low-density amorphous InGaZnO4 (5.24 g/cm³), Ga atom (bonded to 4 O; 3.29 Å from the defect) at interstitial H (charge -1; as a hydroxyl; nearest metals Zn at 2.6 Å, In at 2.7 Å, In at 2.7 Å, Ga at 3.0 Å and Ga at 3.3 Å) by HSE06 on r²SCAN geometries (remark: such values missed their lab check; a learned potential made the glass; metals trap two of the electrons, and in HSE06 such forms are almost never as stable as charge +1; includes a lasting rearrangement of the glass) → quadrupole coupling C_Q of ⁷¹Ga -15.5 MHz